Computed values

r2SCAN run on Al in place of Si at the interface of NiSi2(001) on Si(001), 1.69×10¹⁴ per cm² (remark: an idealized interface; this method failed its lab check) finished: ΦBn = 0.28 eV, p-type Schottky barrier height = 0.50 eV
r2SCAN with HSE06 band edges run on Pt₃In/Si(001) interface (remark: this method failed its lab check) finished: n-type Schottky barrier height = 0.62 eV, p-type Schottky barrier height = 0.50 eV
r2SCAN run on amorphous Zn0.9Ga0.1O1.05 on 4H-SiC (remark: a learned potential made the glass) finished: insulator density = 5.375 g/cc, optical permittivity of the dielectric = 4.199
HSE06 run on F-43m GaSb(110) on I-42d CuGaTe2(110) (remark: this method missed its lab check) finished: CBO (GaSb − CuGaTe₂) = -0.20 eV